With B3LYP-D4/C-PCM with no outer waters, we obtain for aqueous [Sn(NH2OH)2(H2O)2]²⁺ (distorted seesaw, singlet, ligand bound by 2 O on N, protonated at amine N ×2; ligand, in any protonation state: hydroxylamine) a shortest bond length from Sn to the ligand's O on N of 2.177 Å, a longest bond length from Sn to the ligand's O on N of 2.21 Å, a length of the shortest Sn–OH₂ bond of 2.466 angstrom and a greatest tin–oxygen bond length to an aqua ligand of 2.594 angstrom.